Fe-Co-Ni compound Fe₂Co₃Ni₃ [P-4m2, No. 115] / DFT-PBE (remark: doubtful: it includes the strain energy of another functional's geometry) / formation energy per atom -0.04 eV per atom